Calculated properties

YGaAl4N6 [#8], (100) biaxial strain, ε = +1.5% / HSE06@PBE / calculated band gap: 3.8 eV
ordered Ta0.25Nb0.75As0.5P0.5 [#25], uniaxial [001] strain of +2.4% / r²SCAN / density of states within about 0.2 eV of the Fermi level: 0.158 states/eV per atom / energy relative to the unstrained cell: 5.356 meV/atom / uniaxial stress, positive in tension: 4.474 GPa
NbVN2 [#187] / PBEsol (remark: doubtful) / density of states within about 0.2 eV of the Fermi level: 0.154 states/eV per atom
Ni2AgSn [Fm-3m] / optB88-vdW / volume: 15 Å³/atom
TaMoN2 [#156], uniaxial [0001] strain of -1% / r²SCAN / density of states within about 0.2 eV of the Fermi level: 0.308 states/eV per atom
ordered Co2Hf0.5Zr0.5Si2 [#65], (001) biaxial strain, ε = +1.5% / PBEsol / lattice constant a: 5.307 Å / lattice constant b: 9.696 Å / lattice constant c: 5.184 Å / density: 7.692 g/cm³ / mean distance to the nearest neighbour: 2.355 Å / shortest distance from Co to its first shell of neighbours: 2.232 Å
Sn2P [#141] / MACE-MPA-0 (machine-learned potential) / bulk modulus: 51 GPa
ordered Sn0.25Si0.25Ge0.5 [#6], uniaxial [001] strain of +1% / PBEsol / volume: 25 Å³/atom
Sr2HfRuO6 [#123], pressure: 5 GPa / PBE / change in volume: -2.779 %
GeSi4C5 [Cm], +1.5% uniaxial strain along [010] / PBE / longest distance from Si to its first shell of neighbours: 1.921 Å / mean transverse strain: -0.224 %
ordered BaHf0.5Zr0.5O3 [#123], uniaxial [100] strain of +3% / PET-OMat-S (machine-learned potential) / energy relative to the unstrained cell: 9.485 meV/atom / uniaxial stress, positive in tension: 6.689 GPa
HfVS4, atomically thin sheet / PBEsol / mean distance to the nearest neighbour: 2.407 Å / height between the outermost atoms: 2.971 Å / lattice constant a: 3.400 Å / lattice constant b: 5.904 Å / mean distance from the S site to its 3 nearest neighbours: 2.445 Å
ordered In0.25Ga0.75N [#38], -1.5% biaxial (010) strain at constant perpendicular cell length / PET-OMat-S+D3(BJ) (machine-learned potential) / energy relative to the unstrained cell: 6.798 meV/atom / mean in-plane stress, positive in tension: -6.021 GPa
SrCaTi2O6 [P4mm], +1.2% biaxial strain in the (001) plane / LDA / hole mass (harmonic mean over directions): 1.352 m_e
Al2SiO5 [C2/c] / r²SCAN / shortest distance from Al to another atom: 1.784 Å
Ta4Ti2C3N3 [#189] / r²SCAN (remark: doubtful: it includes the strain energy of another functional's geometry) / formation energy: -0.8 eV/atom